With LDA, we obtain for a (11-20)-oriented calcium metagermanate surface (space group R-3) (t<sub>film</sub> = 7.7 Å) (remark: doubtful: it includes the strain energy of another functional's geometry) a surface energy of 1.25 J/m². With r²SCAN, we obtain for a neutral Si-site vacancy (next to 3 Si and 1 Sn) in Sn<sub>6</sub>GeSi<sub>3</sub> (space group R3m) (30-atom supercell) a density of states within about 0.4 eV of the Fermi level of 0.236 states/eV per atom. Calculations on a neutral Mg-site vacancy in AlCuPdY<sub>3</sub>Mg<sub>3</sub> (space group P3) (27-atom supercell, elemental reference states) with SevenNet-0 (machine-learned potential) yield a defect formation energy of 1.14 eV. Calculations on a Mg-on-Na substitution (11-fold site) in CoNa3O2 (space group #136) (substitution level 1/24) with HSE yield a lattice constant a of 9.344 Å, a lattice constant c of 4.635 Å, a mean distance from the doped site to its 2 nearest neighbours of 1.978 Å and a change in volume per atom of -0.166 %.